compound; space group; case; functional; remark; result; observed
V3Al; Pm-3n; -; GAM; doubtful; lowest optical phonon at the zone centre (negative if imaginary) 159.2 cm⁻¹; -
Ge₃PbSi₂; Imm2; -; DFT (PBEsol); -; "lowest optical phonon at the zone centre (negative if imaginary) 44.44 cm⁻¹; mean lattice thermal conductivity at 300 K 14.54 W/(m K); mean lattice thermal conductivity at 300 K with a single isotope of each element 15.33 W/(m K)"; -
SiTaZr; I4/mmm; +4.5% [001]/[100] shear strain; DFT (PBEsol); -; lowest optical phonon at the zone centre (negative if imaginary) 132.2 cm⁻¹; -
ZnAl2O4 spinel; Fd-3m; -; DFT (PBEsol); -; "lowest optical phonon at the zone centre (negative if imaginary) 187.5 cm⁻¹; mean electronic relative permittivity 3.484; long-wavelength refractive index (mean over directions) 1.867; birefringence (extraordinary less ordinary index) 0.000"; refractive index = 1.805 (spinel, at 589 nm, artificial)
AsAu; Cmcm; using the AuSb cell parameters; PET-OMAD-S (machine-learned potential); doubtful: it relaxed to a cell whose proportions differ from the given one's by over 8%; lowest optical phonon at the zone centre (negative if imaginary) 35.18 cm⁻¹; -
kesterite-type Cu₂GeS₄Zn; -; -; DFT (r2SCAN); -; lowest optical phonon at the zone centre (negative if imaginary) 80.74 cm⁻¹; -
Ir₄P₄Se₃Te; R3; using the Ir₄As₄TeSe₃ cell parameters; DFT (r2SCAN); -; lowest optical phonon at the zone centre (negative if imaginary) 112.3 cm⁻¹; -
AlCuTiZn; F4̄3m; -; DFT (PBEsol); -; "lowest optical phonon at the zone centre (negative if imaginary) 138.6 cm⁻¹; electrons' mean free path at 300 K 7.058 nm"; -